r²SCAN gives GaN (P6₃mc) (wurtzite, uniaxial tension along [21̄1̄0], all other stress components relaxed) a distance between the Ga-N neighbours that the load stretches most (at 26.4% tensile strain) of 2.167 Å and a distance between the Ga-N neighbours that the load stretches most (at 27.5% tensile strain) of 2.175 Å.